Simulation summary

[r2SCAN+rVV10] (CH3)3SiCl adsorbed on bare Ta(110), coverage 0.81 per nm², intact (remark: at best metastable, as a reacted form is lower in r2SCAN+rVV10): shortest bond from adsorbate Cl to surface Ta = 2.66 Å, largest change in Si-Cl bond length on adsorption = 0.168 Å, largest change in Si-C bond length on adsorption = -0.018 Å
[RPBE] HCl on a distorted clean cubic TaN(100) surface, coverage 0.65 per nm², reacted: split into Cl (on Ta) and H (on Ta), 1 Cl-H bond opened (remark: the thin slab distorts; the surface is metastable, as it has a lower form): shortest bond from adsorbate Cl to surface Ta = 2.42 Å